Simulation summary

## MgCu2SnTeSe3 [Cm]
AK13 results
me*: 0.19 m_e

## Mg₅S₃Te₂ [I-4m2]
rVV10 results
me*: 0.22 m_e

## CsSiH₂ [C2]
r2SCAN+D4 results
me*: 0.51 m_e

## Sr₃Bi₂Se₆ [R-3m]
r2SCAN+D3(BJ)-ATM results
me*: 0.30 m_e

## Mg₃HgO₄ [P3m1]
vdW-DF3-opt1 results
remark: doubtful: the gap is so narrow that the bands may be inverted
me*: 0.21 m_e

## Ba4Si2Se7S [Pm]
rev-vdW-DF2 results
remark: doubtful
me*: 0.46 m_e

## Sr2NaO2Br [R-3m]
r2SCAN+D4 results
me*: 0.60 m_e

## HgMg₃S₄ [R3m]
DFT (r2SCAN) results
me*: 0.23 m_e

## MgBeHg₂S₄ [I-42m]
GLLB-SC results
me*: 0.20 m_e

## Ca₄BiTe₂Cl [I4/mmm]
LDA (VWN) results
remark: doubtful
me*: 0.38 m_e

## Mg₂Cd₂ZnTe₅ [R3m]
DFT-PBEsol results
me*: 0.10 m_e

## SrNaN [I4mm]
TASK results
me*: 0.26 m_e